ScHfGa6 (P4/mmm), neutral Ga vacancy (next to 8 Ga and 4 Hf), 32-atom cell by r2SCAN -> mean outward shift of the defect site's first shell of neighbours -0.055 Å, largest shift of a host atom 0.114 Å
Ga$_{3}$Nb$_{3}$Ti$_{7}$Sb$_{3}$ (P$\bar{6}$2m), neutral point defect V$_\text{Ti}$ (8-fold site), calculated in a cell of 32 atoms by r2SCAN -> mean outward shift of the defect site's first shell of neighbours -0.082 Å, largest shift of a host atom 0.174 Å
Hf4S5Se2Te (Cm), neutral Hf vacancy (next to 3 S, 1 Se and 2 Te), 24-atom cell by r2SCAN+D3(BJ) (remark: doubtful: the cell, or its vacuum, may be too small for this result) -> mean outward shift of the defect site's first shell of neighbours 0.149 Å, largest shift of a host atom 0.980 Å
GaInSe$_{3}$ (Cc), neutral point defect V$_\text{Se}$ (next to 1 Ga and 1 In), calculated in a cell of 30 atoms by HSE06 -> mean outward shift of the defect site's first shell of neighbours -0.414 Å, largest shift of a host atom 0.630 Å